First-principles data

r2SCAN+rVV10 run on InCl₃ on hydroxylated wz-ZnO(0001) with 5.6 nm⁻² bridging OH, molecularly adsorbed at 0.92 per nm² (remark: the slab has an unscreened polarization field; a bond of the surface opens) finished: minimum Cl-Zn distance between adsorbate Cl and surface Zn = 2.31 Å, minimum In-O distance between adsorbate In and surface O = 2.07 Å, shortest O-H···Cl hydrogen bond length, from surface H to acceptor Cl = 2.34 Å, maximum adsorption-induced In–Cl bond length change = 0.380 Å
r2SCAN+rVV10 run on anatase TiO₂:Sr,Ta (1 Sr and 2 Ta at Ti sites, 8-formula-unit cell), stress-free P1 structure, lowest-energy arrangement identified (remark: not checked against measurements) finished: ⟨Ti–X⟩ bond length = 1.932 Å, effective CN of Ti atoms = 5.5, ⟨Ta–X⟩ bond length = 1.974 Å, effective CN of Ta atoms = 5.9, ⟨Sr–X⟩ bond length = 2.406 Å, effective CN of Sr atoms = 5.7
ωB97X-D3(BJ) run on gaseous FeI2(CO)2, name: dicarbonyldiiodoiron (remark: a ground state's spin is unsure) finished: zero-point vibrational energy (ZPVE) = 0.431 eV, lowest normal-mode frequency (harmonic) = 36 cm^-1, max. harmonic vib. freq. = 2274 cm^-1
r2SCAN run on monoclinic (P21/c) Hf0.5Zr0.5O2 with Y on 12.5% of the cation sites, Ce on 6.25% of the cation sites and compensating vacancies on 3.12% of the O sites, stress-free, one quasi-random Hf13Zr13Y4Ce2O62 cell (remark: not checked against measurements; the polar phase is strongly distorted; a more distorted form of the stress-free polar phase is lower; the monoclinic phase is strongly distorted) finished: E − E_Pca2_1 = -17.2 meV per formula unit
HSE06 run on GeSi3 [P-4m2], vanadium (V, which isn't a vacancy) on Ge's site, an ordered alloy finished: V–Si nearest-neighbour bond length for charge 0 = 2.45 Å, displacement of V from the lattice site in charge state 0 = 0.08 Å, V–Si nearest-neighbour bond length for charge -1 = 2.44 Å, displacement of V from the lattice site in charge state -1 = 0.03 Å
transition-state theory on r2SCAN+rVV10 run on methyl-terminated amorphous SiO₂ with residual OH (2.8 Si-CH₃ and 1.4 OH per nm²), a model of SiOCH, tetrakis(ethylmethylamido)hafnium adsorbed, 1.45 nm² slab cell, gas phase at 10 Pa (remark: not checked against measurements; one patch of a glass that a learned potential made; the slab may have a lower form) finished: log10 of the equilibrium fractional coverage of the molecular (non-dissociated) precursor state at 250 °C, ignoring its reactions = -6.7
LAK run on W3NiB3 [Cmcm], r2SCAN structure, axes a < b < c finished: areal ballistic conductance for transport normal to the (111) plane = 0.488 ×10¹⁵ S/m²
r2SCAN+rVV10 run on AlN(101̄0) (initially clean) + 9.7 HCl(ads) per nm², reaction HCl(g) → HCl(surface, split or whole), in-plane supercell area: 0.93 nm2 (remark: not checked against measurements; a rebuilt layer, which a real surface needn't reach) finished: cumulative average reaction energy up to this coverage, starting from zero = -2.34 eV, mean energy of reaction for raising the coverage from 6.5 per nm² to this value = -0.50 eV
r2SCAN with semicore states run on amorphous InGaZnO4 of low density (5.24 g/cm³), Ga atom (bonded to 4 O at 1.82 to 1.89 Å), defect-free, quenched sample 5 (remark: such values missed their lab check; a learned potential made the glass) finished: ⁷¹Ga quadrupolar coupling constant C_Q = 11.9 MHz
r2SCAN+rVV10 run on individual Sb atom on a substrate-free, vacancy-free h-BN single layer, transition state for permeation through the layer finished: deformation energy, E_def, of the 2D sheet = 12.43 eV
PBEsol run on interstitial F at the Σ5 symmetric tilt grain boundary (310)[001] in Al₃Sc with the L12 (Cu3Au) structure, one impurity atom per 1.06 nm² (remark: not checked against measurements) finished: Δ(2γ_int) per solute atom in the Rice-Wang model, solute at its most stable site on either fracture surface (negative = embrittling) = -1.49 eV
r2SCAN run on volume diffusion of Ag in fcc Au (remark: this method missed its lab check) finished: migration energy of the substitutional silver–gold vacancy complex = 0.56 eV
PBEsol on HSE06 geometries run on diamond cubic Si [Fd3̄m], interstitial hafnium atom (Hfᵢ), charge +2, spin 1, about C3v symmetry, nucleus: Si with 4 Si at 2.35 to 2.52 Å and 1 Hf at 2.78 Å, 2.78 Å from the atom with the most spin, mean of 3 alike (remark: the ground state is unsure) finished: spin-up minus spin-down electron count in the atom's Voronoi cell = 0.071 electrons
r2SCAN run on Al₂Cu [I4/mcm], hydrogen trapped by the copper vacancy, H in 2-fold Al coordination finished: ħω_min of the three H normal modes (frozen host) = 61 meV, intermediate ħω of the three localized H modes in a rigid host lattice = 83 meV, highest vibrational mode energy ħω of H (host atoms fixed) = 235 meV
ωB97M-V//ωB97X-D3(BJ) run on gas-phase dissociative ionization e⁻ + ZrCl4(OMe2) → ZrCl3(OMe2)⁺ + Cl + 2 e⁻ (remark: not checked against measurements) finished: thermodynamic energy threshold E_thr at 0 K = 10.69 eV
HSE06 + Boltzmann transport with a constant mean free path run on CoGa₅Lu [P4/mmm], r2SCAN lattice parameters and atomic positions (remark: not checked against measurements) finished: transverse ordinary magnetoresistance Δρ/ρ_0 (three-axis mean, B × mean free path = 100 T·nm) = 1.5 %, transverse ordinary magnetoresistance Δρ/ρ_0 (three-axis mean, B × mean free path = 1000 T·nm) = 40 %, longitudinal orbital MR (three-axis average, field × mean free path = 100 T nm) = 0.39 %, longitudinal orbital MR (three-axis average, field × mean free path = 1000 T nm) = 9.3 %
transition-state theory on rev-vdW-DF2//r2SCAN+rVV10 run on clean Cu(111) surface, reaction Ru(tmm)(CO)3 → Ru(CO)3* + tmm* (Ru(tmm)(CO)3 = tricarbonyl(trimethylenemethane)ruthenium) at a full inhibitor layer of butylphosphonic acid (bound by BuPO3H2 → PC4H10O3* + ½ H2; 5.4 per nm²), 1.48 nm² slab cell, gas phase at 10 Pa (remark: not checked against measurements; a surface atom is drawn up, over an unknown barrier; from a constrained structure, not a true saddle; its electronic state is in doubt; with estimated vibrations) finished: Arrhenius activation energy referenced to the adsorbed state at 250 °C = 3.16 eV, log10 of the forward rate constant from the adsorbed state (s⁻¹) at 250 °C = -17.2, log10 of the reaction probability at 250 °C = -32.8
rev-vdW-DF2 run on dissociation step *C₂H₅ → *CH₃ + *CH₂ on the (211) facet of Rh (remark: this method missed its lab check) finished: E_a from the adsorbed reactant = 0.97 eV
PBE0-D3(BJ)//ωB97X-D3(BJ) run on gas-phase dissociative ionization e⁻ + ZrMe4 → ZrMe3 + CH3⁺ + 2 e⁻ (remark: not checked against measurements) finished: thermodynamic energy threshold E_thr at 0 K = 13.11 eV
r2SCAN run on Al₃Cu₂ [P3̄m1], hop of a host Al atom into an adjacent Al vacancy, migration path within the Al 2d sublattice, length 2.8 Å, fractional vector [0.33, 0.67, 0.3] (remark: not checked against measurements) finished: migration energy E_m = 0.55 eV
rev-vdW-DF2//r2SCAN+rVV10 run on a-HfO₂ with a surface OH coverage of 6.7 per nm², reaction O-H* + Ru(EtCp)(NC4H4) → O-Ru(EtCp)* + pyrrole (Ru(EtCp)(NC4H4) = (ethylcyclopentadienyl)(pyrrolyl)ruthenium), 1.19 nm² periodic slab model (remark: not checked against measurements; one patch of a glass that a learned potential made) finished: energy change of reaction from isolated reactants to adsorbed products = -0.10 eV, E(separated products) − E(separated reactants) = 0.50 eV, reaction energy from the separated reactants to the separated products, with the surface annealed = 0.41 eV, gaseous product desorption energy = 0.60 eV
ωB97M-V//ωB97X-D3(BJ) run on SeO⁺ formation from gas-phase SeO₂ (e⁻ + SeO₂ → SeO⁺ + O + 2e⁻) (remark: not checked against measurements) finished: thermodynamic energy threshold E_thr at 0 K = 13.96 eV
r2SCAN+rVV10 run on clean W(110) surface, reaction HexSH → C6H13S* + H* (by C-H scission; HexSH = hexanethiol), 1.13 nm² periodic slab model finished: C–H separation at the saddle point for the bond that breaks = 1.62 Å, lower bound on the imaginary frequency of the transition state = 1024 cm^-1
transition-state theory with Eckart tunneling on ωB97M-V//ωB97X-D3(BJ) run on vapor-phase conversion of Ir(CH₂CHCH₂)(CO)₂ into Ir(CH₂CHCH₂)(SiH₃)₂(CO)₂ via Si₂H₆ oxidative addition (remark: this method missed its lab check on rates; may be far slower at low pressure) finished: log10(k_∞/cm³ molecule⁻¹ s⁻¹) at 100 °C = -18.9, log10(k_∞/cm³ molecule⁻¹ s⁻¹) at 200 °C = -18.0, log10(k_∞/cm³ molecule⁻¹ s⁻¹) at 300 °C = -17.5, log10(k_∞/cm³ molecule⁻¹ s⁻¹) at 400 °C = -17.0
r2SCAN+rVV10 run on cluster of 4 In atoms on freestanding single-layer MoS₂ with one S vacancy per 16 top-layer S sites, energetically preferred flat adsorption geometry (remark: the flat form isn't level) finished: closest In···In contact within the cluster = 3.02 Å, minimum distance to surface Mo atoms = 2.84 Å, net atomic charge summed over the cluster, Bader method = 1.43 e, Hirshfeld net spin population N↑ − N↓ of the cluster = 0.0 Bohr magnetons, adhesion energy from a single-point free-cluster reference at the supported geometry (positive if bound) = 4.99 eV
HSE06 run on hafnon (HfO₄Si), substitutional tin impurity at the hafnium site (Sn(Hf)), energetically preferred configuration in each charge state (remark: the supercell may bias an open shell's anisotropy; not checked against measurements) finished: change in formation energy per unit tensile biaxial strain in the (001) plane for charge state +1 with the Fermi level at the valence band maximum = 51 meV/%, minimum ∂E_form/∂ε over orientations, uniaxial tension along [100] with lateral relaxation, charge state +1, Fermi level at E_v = 23 meV/%, maximum strain derivative of the defect formation energy over orientations, uniaxial tension along [100], charge state +1, Fermi level at the VBM = 25 meV/%
PBEsol on r2SCAN+rVV10 geometries run on slab model of the orthorhombic Pca21 HfO₂ (001) surface (free-standing, 6 cation layers), c as the polar axis, (1×2) cell, adsorbates: 2 OH⁻ (positive face) and 2 H⁺ (negative face), defects per 52 Å² cell: 2 Lu_Hf and 1 V_O, dopant site: outermost cation layer at the negative polar face (remark: the same calculation in r2SCAN+rVV10 missed its lab check) finished: segregation energy from the film's middle (negative if favorable) = -0.093 eV per Lu
r2SCAN-D4/SMD//B3LYP-D4 run on the aqueous cleavage of the Ge-Si bond of GeH2-Si on an edge of a ten-atom cage cut from silicon and capped with H, as on a (100) face, with Si elsewhere (a cluster model of SiGe) by HF, 3 further explicit waters, etchant at 1 mol/L, direct path with no adduct (remark: this method missed its lab check; the change with temperature is unreliable; ωB97M-V's barriers for Ge and SiGe are far above those from measured etch rates) finished: log10 k (Eyring, per bond, k in s⁻¹, 80 °C, 1 M etchant) = -13.4
PBEsol at r2SCAN's lattice run on beta-Si3N4 [P63/m], C on N's site next to Ge on Si's site, charge -1, C1 symmetry, local vibrational mode: the only one finished: harmonic vibrational frequency = 1176 cm^-1
HSE06-D3//r2SCAN+rVV10 run on AlMe2Cl adsorbed on diamond(111), with one H on each top C atom, molecularly adsorbed at 1.14 per nm² (remark: not checked against measurements; counts from the monomer, though the vapour can be largely dimers) finished: adsorption energy (negative if bound) = -0.51 eV
LAK on r2SCAN geometries run on amorphous 2:1:3 indium-gallium-zinc oxide, In atom (neighbours O at 2.07, 2.09, 2.16 and 2.51 Å; nearest metal Ga at 2.96 Å; 2.2 Å from the defect) at an O vacancy holding one H (charge 0; as H on metal; the missing O was bonded to 2 In, 1 Ga and 1 Zn; nearest metals Zn at 2.1 Å, In at 2.2 Å, In at 2.2 Å, Ga at 2.2 Å and Zn at 3.4 Å) (remark: a learned potential made the glass; this form is never the stable one in HSE06) finished: site-projected s spin magnetisation (PAW sphere) = 0.046 electrons, p-projected spin density integrated over the atomic PAW sphere = 0.071 electrons, n_d↑ − n_d↓ in the atom's PAW sphere = 0.009 electrons
ωB97X-D3(BJ) run on gaseous GaF2Cl, name: chlorodifluorogallium finished: harmonic frequency ω_1 (of 6 modes, lowest first) = 146 cm^-1, harmonic frequency ω_2 (of 6 modes, lowest first) = 185 cm^-1, harmonic frequency ω_3 (of 6 modes, lowest first) = 190 cm^-1, harmonic frequency ω_4 (of 6 modes, lowest first) = 457 cm^-1, harmonic frequency ω_5 (of 6 modes, lowest first) = 706 cm^-1, harmonic frequency ω_6 (of 6 modes, lowest first) = 740 cm^-1